Formula  Space group  Functional  Remark  Result
rhombohedral Zr₂VTa  R-3m  SevenNet-l3i5 (machine-learned potential)  not the ground state  incompressibility 131 GPa
trigonal LiHf₂N₃  P-3m1  PET-OMat-S (machine-learned potential)  -  formation energy from the elements -1.61 eV per atom
Ta5Al  Cmmm  LDA  -  density of states N(E) averaged over approximately EF ± 0.4 eV 0.972 states/eV per atom
rhombohedral Y₂SbTe  R-3m  r2SCAN  -  product of resistivity and electron mean free path in the ab plane 18.20 10⁻¹⁶ Ω m²; product of resistivity and electron mean free path along the c direction 21.13 10⁻¹⁶ Ω m²